Calculated properties

Within r2SCAN on r2SCAN+rVV10 geometries, a surface Ru atom (bonded to 9 Ru, and to Cl and W of the adsorbate; 0.1 Å above the adsorbate-free surface's top heavy atom; one of 2 alike) beside reacted WCl6 (split into Cl4W (on Ru) and 2 × Cl (on Ru)) on adsorbate-free Ru (0001) facet (areal coverage of 0.99 per square nanometer) (remark: other products may be lower) is found to have a Bader charge of Ru (ground state) of 0.01 e, a Bader charge of Ru (with the core hole, counting its charge) of -0.27 e and a range of the initial-state Ru 3d5/2 shifts over the like atoms (highest less lowest) of 0.06 eV.